Calculated properties

V_O+2H complex in a-Ga2O3, mean over sites
functional: r²SCAN + transition-state theory
remark: a learned potential made the glass; not checked against measurements
log10 hop frequency per second over the lowest barrier taking two H bonded to metals to one H bonded to a metal plus a hydroxyl, charge 0, 100 °C: -3.7
log10 hop frequency per second over the lowest barrier taking two H bonded to metals to one H bonded to a metal plus a hydroxyl, charge 0, 250 °C: 1.1
log10 hop frequency per second over the lowest barrier taking two H bonded to metals to one H bonded to a metal plus a hydroxyl, charge 0, 400 °C: 3.9

two H at a single O vacancy site in amorphous In Ga Zn oxide with In, Ga and Zn in the atomic ratio 1:2:1, mean over sites
functional: HISS + transition-state theory with r²SCAN prefactors
remark: a learned potential made the glass; not checked against measurements; a larger cell would probably lower r2SCAN's barrier at some sites
log10 rate constant (s⁻¹) for the lowest-barrier formation of H2 from two metal-bound H, q = 0, T = 100 °C: -6.1
log10 rate constant (s⁻¹) for the lowest-barrier formation of H2 from two metal-bound H, q = 0, T = 250 °C: -0.7
log10 rate constant (s⁻¹) for the lowest-barrier formation of H2 from two metal-bound H, q = 0, T = 400 °C: 2.3

two H at a single O vacancy site in amorphous In Ga Zn oxide with In, Ga and Zn in the atomic ratio 10:1:1, mean over sites
functional: HSE06 + transition-state theory with r²SCAN prefactors
remark: a learned potential made the glass; not checked against measurements; in r2SCAN it would probably ionise first at some sites
log10 rate constant (s⁻¹) at 100 °C for M–H → M′–H transfer over the lowest barrier, q = 0: -0.2
log10 rate constant (s⁻¹) at 250 °C for M–H → M′–H transfer over the lowest barrier, q = 0: 3.6
log10 rate constant (s⁻¹) at 400 °C for M–H → M′–H transfer over the lowest barrier, q = 0: 5.6

H_i in a-InGaZnO4 (quench rate 3 K/ps), mean over sites
functional: HISS + transition-state theory with r²SCAN prefactors
remark: a learned potential made the glass; not checked against measurements; only 11 of 32 sites gave a value; in r2SCAN it would probably ionise first at some sites; a larger cell would probably lower r2SCAN's barrier at most sites
lg(k/s⁻¹) at 100 °C of the lowest-barrier reaction turning metal-bound H into hydroxyl, q = -1: -3.8
lg(k/s⁻¹) at 250 °C of the lowest-barrier reaction turning metal-bound H into hydroxyl, q = -1: 1.1
lg(k/s⁻¹) at 400 °C of the lowest-barrier reaction turning metal-bound H into hydroxyl, q = -1: 3.8

(H2)_i in amorphous In–Ga–Zn–O (In:Ga:Zn = 2:2:1), mean over sites beside voids
functional: r²SCAN + transition-state theory
remark: a learned potential made the glass; not checked against measurements
log10 of the lowest-barrier hop rate per second for H2 migration, charge 0, at 100 °C: 2.6
log10 of the lowest-barrier hop rate per second for H2 migration, charge 0, at 250 °C: 5.5
log10 of the lowest-barrier hop rate per second for H2 migration, charge 0, at 400 °C: 7.0

O vacancy capturing one H in amorphous In-Ga-O (In:Ga = 1:1), mean over sites
functional: HISS + transition-state theory with r²SCAN prefactors
remark: a learned potential made the glass; not checked against measurements; in r2SCAN it would probably ionise first at some sites
log10 rate constant (s⁻¹) at 100 °C for M–H → M′–H transfer over the lowest barrier, q = +1: -9.6
log10 rate constant (s⁻¹) at 250 °C for M–H → M′–H transfer over the lowest barrier, q = +1: -3.0
log10 rate constant (s⁻¹) at 400 °C for M–H → M′–H transfer over the lowest barrier, q = +1: 0.0

(H2)_i in a-InGaO (In:Ga = 1:5), mean over sites beside voids
functional: DD-PBE0 + transition-state theory with r²SCAN prefactors
remark: a learned potential made the glass; not checked against measurements
log10(Γ/s⁻¹) of the minimum-barrier H2 → H(metal) + hydroxyl transition, q = 0, T = 100 °C: 1.3
log10(Γ/s⁻¹) of the minimum-barrier H2 → H(metal) + hydroxyl transition, q = 0, T = 250 °C: 4.4
log10(Γ/s⁻¹) of the minimum-barrier H2 → H(metal) + hydroxyl transition, q = 0, T = 400 °C: 6.1

two H trapped at one O vacancy in amorphous Ga–Zn–O with an Ga:Zn cation ratio of 1:1, mean over sites
functional: HISS + transition-state theory with r²SCAN prefactors
remark: a learned potential made the glass; not checked against measurements
log10 rate constant (s⁻¹) for the lowest-barrier formation of H2 from two metal-bound H, q = 0, T = 100 °C: -7.3
log10 rate constant (s⁻¹) for the lowest-barrier formation of H2 from two metal-bound H, q = 0, T = 250 °C: -1.3
log10 rate constant (s⁻¹) for the lowest-barrier formation of H2 from two metal-bound H, q = 0, T = 400 °C: 2.0

O vacancy filled by one H in amorphous In-Ga-Zn oxide, In:Ga:Zn atomic ratio 2:3:1, mean over sites
functional: HISS + transition-state theory with r²SCAN prefactors
remark: a learned potential made the glass; not checked against measurements; in r2SCAN it would probably ionise first at some sites
lg(k/s⁻¹) at 100 °C of the lowest-barrier reaction turning metal-bound H into hydroxyl, q = +1: -6.2
lg(k/s⁻¹) at 250 °C of the lowest-barrier reaction turning metal-bound H into hydroxyl, q = +1: -0.7
lg(k/s⁻¹) at 400 °C of the lowest-barrier reaction turning metal-bound H into hydroxyl, q = +1: 2.4

two H at a single O vacancy site in amorphous In Ga Zn oxide with In, Ga and Zn in the atomic ratio 1:1:4, mean over sites
functional: HSE06 + transition-state theory with r²SCAN prefactors
remark: a learned potential made the glass; not checked against measurements
log10 rate constant (s⁻¹) at 100 °C for M–H → M′–H transfer over the lowest barrier, q = 0: 2.6
log10 rate constant (s⁻¹) at 250 °C for M–H → M′–H transfer over the lowest barrier, q = 0: 5.5
log10 rate constant (s⁻¹) at 400 °C for M–H → M′–H transfer over the lowest barrier, q = 0: 7.1

interstitial hydrogen in amorphous indium gallium zinc oxide (In:Ga:Zn = 1:1:2), mean over sites
functional: HSE06 + transition-state theory with r²SCAN prefactors
remark: a learned potential made the glass; not checked against measurements; in r2SCAN it would probably ionise first at some sites
log10 rate constant (s⁻¹) at 100 °C for M–H → M′–H transfer over the lowest barrier, q = -1: 2.5
log10 rate constant (s⁻¹) at 250 °C for M–H → M′–H transfer over the lowest barrier, q = -1: 5.6
log10 rate constant (s⁻¹) at 400 °C for M–H → M′–H transfer over the lowest barrier, q = -1: 7.3

missing oxygen atom in amorphous In-Zn oxide with an In-to-Zn atomic ratio of 1:3, mean over sites
functional: HISS + transition-state theory with r²SCAN prefactors
remark: a learned potential made the glass; not checked against measurements
log₁₀ Γ_v (Γ_v in s⁻¹), minimum-barrier vacancy hop, charge +2, T = 100 °C: 4.8
log₁₀ Γ_v (Γ_v in s⁻¹), minimum-barrier vacancy hop, charge +2, T = 250 °C: 7.2
log₁₀ Γ_v (Γ_v in s⁻¹), minimum-barrier vacancy hop, charge +2, T = 400 °C: 8.5

two H trapped at one O vacancy in amorphous In–Ga–O with an In:Ga cation ratio of 3:1, mean over sites
functional: HSE06 (relaxed in HSE06) + transition-state theory with r²SCAN prefactors
remark: a learned potential made the glass; not checked against measurements; only 4 of 8 sites gave a value; a larger cell would probably lower r2SCAN's barrier at most sites
log10 rate constant (s⁻¹) for the lowest-barrier formation of H2 from two metal-bound H, q = 0, T = 100 °C: -2.3
log10 rate constant (s⁻¹) for the lowest-barrier formation of H2 from two metal-bound H, q = 0, T = 250 °C: 2.2
log10 rate constant (s⁻¹) for the lowest-barrier formation of H2 from two metal-bound H, q = 0, T = 400 °C: 4.7

O vacancy capturing one H in amorphous In-Zn-O (In:Zn = 5:1), mean over sites
functional: r²SCAN + transition-state theory
remark: a learned potential made the glass; not checked against measurements; only 10 of 21 sites gave a value; in r2SCAN it would probably ionise first at most sites
log10 rate constant (s⁻¹) at 100 °C for M–H → M′–H transfer over the lowest barrier, q = +1: -7.8
log10 rate constant (s⁻¹) at 250 °C for M–H → M′–H transfer over the lowest barrier, q = +1: -1.8
log10 rate constant (s⁻¹) at 400 °C for M–H → M′–H transfer over the lowest barrier, q = +1: 1.5

interstitial H in amorphous In-Ga-Zn oxide (In:Ga:Zn = 3:2:1), mean over sites
functional: HSE06 (relaxed in HSE06) + transition-state theory with r²SCAN prefactors
remark: a learned potential made the glass; not checked against measurements; in r2SCAN it would probably ionise first at some sites
log10 rate constant (s⁻¹) at 100 °C for M–H → M′–H transfer over the lowest barrier, q = -1: 3.0
log10 rate constant (s⁻¹) at 250 °C for M–H → M′–H transfer over the lowest barrier, q = -1: 5.8
log10 rate constant (s⁻¹) at 400 °C for M–H → M′–H transfer over the lowest barrier, q = -1: 7.4

an O vacancy holding one H in amorphous In-Ga-Zn oxide (In:Ga:Zn = 1:3:6), mean over sites
functional: HSE06 (relaxed in HSE06) + transition-state theory with r²SCAN prefactors
remark: a learned potential made the glass; not checked against measurements
lg(k/s⁻¹) at 100 °C of the lowest-barrier reaction turning metal-bound H into hydroxyl, q = +1: -2.8
lg(k/s⁻¹) at 250 °C of the lowest-barrier reaction turning metal-bound H into hydroxyl, q = +1: 1.7
lg(k/s⁻¹) at 400 °C of the lowest-barrier reaction turning metal-bound H into hydroxyl, q = +1: 4.2

interstitial hydrogen in amorphous indium gallium zinc oxide (In:Ga:Zn = 1:3:2), mean over sites
functional: DD-PBE0 + transition-state theory with r²SCAN prefactors
remark: a learned potential made the glass; not checked against measurements; in r2SCAN it would probably ionise first at some sites
log10 rate constant (s⁻¹) at 100 °C for M–H → M′–H transfer over the lowest barrier, q = -1: 2.1
log10 rate constant (s⁻¹) at 250 °C for M–H → M′–H transfer over the lowest barrier, q = -1: 5.1
log10 rate constant (s⁻¹) at 400 °C for M–H → M′–H transfer over the lowest barrier, q = -1: 6.7

two H at a single O vacancy site in amorphous In Ga Zn oxide with In, Ga and Zn in the atomic ratio 5:1:6, mean over sites
functional: HSE06 (relaxed in HSE06) + transition-state theory with r²SCAN prefactors
remark: a learned potential made the glass; not checked against measurements; a larger cell would probably lower r2SCAN's barrier at some sites
log10 rate constant (s⁻¹) for the lowest-barrier formation of H2 from two metal-bound H, q = 0, T = 100 °C: -5.4
log10 rate constant (s⁻¹) for the lowest-barrier formation of H2 from two metal-bound H, q = 0, T = 250 °C: 0.0
log10 rate constant (s⁻¹) for the lowest-barrier formation of H2 from two metal-bound H, q = 0, T = 400 °C: 3.0

O vacancy capturing one H in amorphous In-Zn-O (In:Zn = 1:2), mean over sites
functional: HISS + transition-state theory with r²SCAN prefactors
remark: a learned potential made the glass; not checked against measurements; in r2SCAN it would probably ionise first at some sites
lg(k/s⁻¹) at 100 °C of the lowest-barrier reaction turning metal-bound H into hydroxyl, q = +1: -6.0
lg(k/s⁻¹) at 250 °C of the lowest-barrier reaction turning metal-bound H into hydroxyl, q = +1: -0.6
lg(k/s⁻¹) at 400 °C of the lowest-barrier reaction turning metal-bound H into hydroxyl, q = +1: 2.5

missing oxygen atom in amorphous Ga-Zn oxide with an Ga-to-Zn atomic ratio of 1:2, mean over sites
functional: HSE06 (relaxed in HSE06) + transition-state theory with r²SCAN prefactors
remark: a learned potential made the glass; not checked against measurements
log₁₀ Γ_v (Γ_v in s⁻¹), minimum-barrier vacancy hop, charge +2, T = 100 °C: 3.0
log₁₀ Γ_v (Γ_v in s⁻¹), minimum-barrier vacancy hop, charge +2, T = 250 °C: 5.9
log₁₀ Γ_v (Γ_v in s⁻¹), minimum-barrier vacancy hop, charge +2, T = 400 °C: 7.5

two H trapped at one O vacancy in amorphous Ga–Zn–O with an Ga:Zn cation ratio of 5:1, mean over sites
functional: HSE06 (relaxed in HSE06) + transition-state theory with r²SCAN prefactors
remark: a learned potential made the glass; not checked against measurements
log10 rate constant (s⁻¹) at 100 °C for M–H → M′–H transfer over the lowest barrier, q = 0: 0.8
log10 rate constant (s⁻¹) at 250 °C for M–H → M′–H transfer over the lowest barrier, q = 0: 4.3
log10 rate constant (s⁻¹) at 400 °C for M–H → M′–H transfer over the lowest barrier, q = 0: 6.2

V_O+2H complex in a-In2O3, mean over sites
functional: HSE06 (relaxed in HSE06) + transition-state theory with r²SCAN prefactors
remark: a learned potential made the glass; not checked against measurements; in r2SCAN it would probably ionise first at some sites
log10 rate constant (s⁻¹) at 100 °C for M–H → M′–H transfer over the lowest barrier, q = 0: 3.6
log10 rate constant (s⁻¹) at 250 °C for M–H → M′–H transfer over the lowest barrier, q = 0: 6.2
log10 rate constant (s⁻¹) at 400 °C for M–H → M′–H transfer over the lowest barrier, q = 0: 7.7

an O vacancy holding one H in amorphous In-Ga-Zn oxide (In:Ga:Zn = 4:2:3), mean over sites
functional: DD-PBE0 + transition-state theory with r²SCAN prefactors
remark: a learned potential made the glass; not checked against measurements; in r2SCAN it would probably ionise first at some sites
lg(k/s⁻¹) at 100 °C of the lowest-barrier reaction turning metal-bound H into hydroxyl, q = +1: -2.0
lg(k/s⁻¹) at 250 °C of the lowest-barrier reaction turning metal-bound H into hydroxyl, q = +1: 2.3
lg(k/s⁻¹) at 400 °C of the lowest-barrier reaction turning metal-bound H into hydroxyl, q = +1: 4.8

interstitial hydrogen in amorphous indium gallium zinc oxide (In:Ga:Zn = 3:1:2), mean over sites
functional: HSE06 + transition-state theory with r²SCAN prefactors
remark: a learned potential made the glass; not checked against measurements; only 8 of 28 sites gave a value; in r2SCAN it would probably ionise first at some sites; a larger cell would probably lower r2SCAN's barrier at most sites
lg(k/s⁻¹) at 100 °C of the lowest-barrier reaction turning metal-bound H into hydroxyl, q = -1: -2.7
lg(k/s⁻¹) at 250 °C of the lowest-barrier reaction turning metal-bound H into hydroxyl, q = -1: 1.8
lg(k/s⁻¹) at 400 °C of the lowest-barrier reaction turning metal-bound H into hydroxyl, q = -1: 4.4

O vacancy filled by one H in amorphous In-Ga-Zn oxide, In:Ga:Zn atomic ratio 3:1:1, mean over sites
functional: HSE06 + transition-state theory with r²SCAN prefactors
remark: a learned potential made the glass; not checked against measurements; in r2SCAN it would probably ionise first at some sites
lg(k/s⁻¹) at 100 °C of the lowest-barrier reaction turning metal-bound H into hydroxyl, q = +1: -0.7
lg(k/s⁻¹) at 250 °C of the lowest-barrier reaction turning metal-bound H into hydroxyl, q = +1: 3.2
lg(k/s⁻¹) at 400 °C of the lowest-barrier reaction turning metal-bound H into hydroxyl, q = +1: 5.5

(H2)_i in a-InZnO (In:Zn = 1:1), mean over sites beside voids
functional: HISS + transition-state theory with r²SCAN prefactors
remark: a learned potential made the glass; not checked against measurements
log10 of the lowest-barrier hop rate per second for H2 migration, charge 0, at 100 °C: -2.6
log10 of the lowest-barrier hop rate per second for H2 migration, charge 0, at 250 °C: 1.7
log10 of the lowest-barrier hop rate per second for H2 migration, charge 0, at 400 °C: 4.0

an O vacancy in amorphous In-Ga-Zn oxide (In:Ga:Zn = 4:1:1), mean over sites
functional: HSE06 (relaxed in HSE06) + transition-state theory with r²SCAN prefactors
remark: a learned potential made the glass; not checked against measurements
log₁₀ Γ_v (Γ_v in s⁻¹), minimum-barrier vacancy hop, charge +2, T = 100 °C: 5.2
log₁₀ Γ_v (Γ_v in s⁻¹), minimum-barrier vacancy hop, charge +2, T = 250 °C: 7.5
log₁₀ Γ_v (Γ_v in s⁻¹), minimum-barrier vacancy hop, charge +2, T = 400 °C: 8.7

(H2)_i in amorphous In–Ga–Zn–O (In:Ga:Zn = 2:1:1), mean over sites beside voids
functional: DD-PBE0 + transition-state theory with r²SCAN prefactors
remark: a learned potential made the glass; not checked against measurements
log10 of the lowest-barrier hop rate per second for H2 migration, charge 0, at 100 °C: -0.7
log10 of the lowest-barrier hop rate per second for H2 migration, charge 0, at 250 °C: 3.1
log10 of the lowest-barrier hop rate per second for H2 migration, charge 0, at 400 °C: 5.2

two H trapped at one O vacancy in amorphous In–Zn–O with an In:Zn cation ratio of 1:5, mean over sites
functional: HISS + transition-state theory with r²SCAN prefactors
remark: a learned potential made the glass; not checked against measurements; in r2SCAN it would probably ionise first at some sites
log10 rate constant (s⁻¹) at 100 °C for M–H → M′–H transfer over the lowest barrier, q = 0: -0.5
log10 rate constant (s⁻¹) at 250 °C for M–H → M′–H transfer over the lowest barrier, q = 0: 3.6
log10 rate constant (s⁻¹) at 400 °C for M–H → M′–H transfer over the lowest barrier, q = 0: 5.8

an O vacancy holding one H in amorphous In-Sn-Zn oxide (In:Sn:Zn = 3:1:2), mean over sites
functional: HSE06 + transition-state theory with r²SCAN prefactors
remark: a learned potential made the glass; not checked against measurements; in r2SCAN it would probably ionise first at some sites
log10 rate constant (s⁻¹) at 100 °C for M–H → M′–H transfer over the lowest barrier, q = +1: -6.7
log10 rate constant (s⁻¹) at 250 °C for M–H → M′–H transfer over the lowest barrier, q = +1: -1.0
log10 rate constant (s⁻¹) at 400 °C for M–H → M′–H transfer over the lowest barrier, q = +1: 2.2

two H at a single O vacancy site in amorphous In Ga Zn oxide with In, Ga and Zn in the atomic ratio 1:4:1, mean over sites
functional: HSE06 (relaxed in HSE06) + transition-state theory with r²SCAN prefactors
remark: a learned potential made the glass; not checked against measurements
log10 rate constant (s⁻¹) for the lowest-barrier formation of H2 from two metal-bound H, q = 0, T = 100 °C: -5.6
log10 rate constant (s⁻¹) for the lowest-barrier formation of H2 from two metal-bound H, q = 0, T = 250 °C: -0.2
log10 rate constant (s⁻¹) for the lowest-barrier formation of H2 from two metal-bound H, q = 0, T = 400 °C: 2.9

interstitial hydrogen in amorphous indium gallium zinc oxide (In:Ga:Zn = 5:1:3), mean over sites
functional: DD-PBE0 + transition-state theory with r²SCAN prefactors
remark: a learned potential made the glass; not checked against measurements
log₁₀ Γ (Γ in s⁻¹), minimum-barrier O-to-O proton hop, charge +1, T = 100 °C: 3.9
log₁₀ Γ (Γ in s⁻¹), minimum-barrier O-to-O proton hop, charge +1, T = 250 °C: 6.7
log₁₀ Γ (Γ in s⁻¹), minimum-barrier O-to-O proton hop, charge +1, T = 400 °C: 8.0